Calculated properties

AlPtW in No. 119, Cd substituting for Al (Cd_{Al}) (next to 6 Pt and 6 W), 1-in-8 replacement; DFT-r2SCAN; a 4.107 Å; cell length c 21.91 Å; avg. dopant–NN distance (12 neighbors) 2.859 Å; relative change in volume per atom 1.016 %
Pb2RuBiO6, (001) film, about 8 Å thick (on the ordered crystal's own axes), with Sr for the outermost Pb; DFT-HSE06; largest on-site spin moment 1.659 Bohr magnetons
K₂NaNbSe₄(100) surface in No. 121, thickness t = 12.0 Å; DFT (LDA); CBM depth below vacuum 4.23 eV
Al₄Ga₄Se₇Te in No. 156, neutral vacant Ga site (Va_{Ga}) (site 1 of 4), cell size N_atoms = 48; r2SCAN+D3(BJ); avg. 1NN radial relaxation around the defect (+ outward, − inward) -0.642 Å; largest host-atom relaxation distance 2.288 Å
AuNb₂(100) surface in No. 129, thickness t = 6.7 Å; DFT (LDA) (remark: doubtful: it includes the strain energy of another functional's geometry); γ_surf 2.73 J/m²
AuNdSb₂ in No. 129; DFT-r2SCAN; magnetization M 0.82 μB per atom
S₂Te₃Y₆Zn in No. 12, P substituting for S (P_{S}), 1-in-6 replacement; DFT-r2SCAN; a 7.185 Å; cell length b 12.40 Å; cell length c 7.407 Å; avg. dopant–NN distance (6 neighbors) 2.810 Å; relative change in volume per atom 0.392 %
AuSbSr₂(110) surface in No. 225, thickness t = 11.0 Å; DFT-PBEsol; ionization potential 3.15 eV